Computed values

cubic RuRhAlSi (F$\bar{4}$3m, #216); DFT-HSE06; density of states within about 0.4 eV of the Fermi level 0.218 states/eV per atom
cubic TaMnCo$_2$ (Fm$\bar{3}$m, #225); DFT-PBEsol; density of states within about 0.4 eV of the Fermi level 0.761 states/eV per atom; spin polarisation near the Fermi level 17.23 %; largest spin moment on one atom 3.266 μB
tetragonal UNi$_2$P$_2$ (I4/mmm, #139), Cu$_\text{Ni}$, on 1 of 10 sublattice sites; DFT-HSE06; density of states within about 0.4 eV of the Fermi level 0.378 states/eV per atom; spin polarisation near the Fermi level 10.24 %; net spin moment of the cell 12.95 μB; largest spin moment on one atom 2.028 μB
cubic VIr$_7$ (Fm$\bar{3}$m, #225), neutral O$_\text{i}$, cell size N$_{atoms}$ = 32; vdW-DF; density of states within about 0.4 eV of the Fermi level 0.755 states/eV per atom
trigonal Ru$_4$Co$_7$Ni (P3m1, #156); PBEsol+SOC; density of states within about 0.4 eV of the Fermi level 1.205 states/eV per atom; largest spin moment on one atom 1.703 μB; largest orbital moment on one atom, in size 0.086 μB
trigonal Nb$_3$V$_8$Mo (P3m1, #156), Zr$_\text{Nb}$ (next to 4 Nb and 12 V), on 1 of 9 sublattice sites; r²SCAN+D3(BJ)-ATM; density of states within about 0.4 eV of the Fermi level 0.886 states/eV per atom
orthorhombic HfRhAl (Pnma, #62), Zn$_\text{Al}$, on 1 of 8 sublattice sites; DFT-PBEsol; density of states within about 0.4 eV of the Fermi level 0.487 states/eV per atom
Ba2RhPdGa (P4/nmm), Rb substituting for Ba (10-fold site), 25% Rb; DFT-PBEsol; density of states within about 0.4 eV of the Fermi level 0.445 states/eV per atom
orthorhombic RhWO$_5$ (Pmma, #51); AM05; density of states within about 0.4 eV of the Fermi level 0.354 states/eV per atom; spin polarisation near the Fermi level 7.11 %; largest spin moment on one atom 0.148 μB
trigonal Ba$_6$GaSb$_2$ (P31m, #157), neutral Ga$_\text{Sb}$, cell size N$_{atoms}$ = 27; optPBE-vdW; density of states within about 0.4 eV of the Fermi level 0.870 states/eV per atom
AuSe6Br2 (P-1), Te substituting for Br, 1 in 6; rVV10 (remark: doubtful: the average over energy may be far from the value at the Fermi level itself, and can even change the other way); density of states within about 0.4 eV of the Fermi level 0.333 states/eV per atom
tetragonal Ca$_2$Cu$_3$AlGe$_4$ (P$\bar{4}$m2, #115), neutral O$_\text{i}$, cell size N$_{atoms}$ = 30; DFT-r2SCAN; density of states within about 0.4 eV of the Fermi level 0.277 states/eV per atom
tetragonal V$_5$W$_4$ (I4/mmm, #139); HSEsol; density of states within about 0.4 eV of the Fermi level 0.827 states/eV per atom
Pt7Cu (Fm-3m), Sn substituting for Pt (next to 2 Cu and 10 Pt), 1 in 28; r²SCAN+SOC; density of states within about 0.4 eV of the Fermi level 0.967 states/eV per atom
monoclinic Ta$_2$NbNi$_3$Al$_6$ (Cm, #8), neutral Ni$_\text{Al}$ (site 1 of 6), cell size N$_{atoms}$ = 36; DFT-HSE06; density of states within about 0.4 eV of the Fermi level 0.459 states/eV per atom
monoclinic TaWO$_4$ (Cm, #8), neutral V$_\text{W}$, cell size N$_{atoms}$ = 36; HSE12s; density of states within about 0.4 eV of the Fermi level 0.171 states/eV per atom